First-principles data

Within HSE06@PBE, SnSi4Ge5 [I-4] (uniaxially strained by -1.6% along [001]) is found to have a calculated minimum direct band gap of 1.840 eV.